Task: estimate the DFT (LDA) result for Cs3RbSb2F10 (#38).
Answer: energy of formation -2.7 eV/atom

Task: estimate the DFT-PBEsol result for Ta2Nb2Mn (#69) (remark: doubtful: it relaxed to a cell whose proportions differ from the given one's by over 8%).
Answer: density of states within about 0.4 eV of the Fermi level 0.877 states/eV per atom

Task: estimate the WC result for Li3Lu2ScSe6 (#162).
Answer: energy of formation -1.6 eV/atom

Task: estimate the SCAN result for ZrTiSi (#129).
Answer: density of states within about 0.2 eV of the Fermi level 0.829 states/eV per atom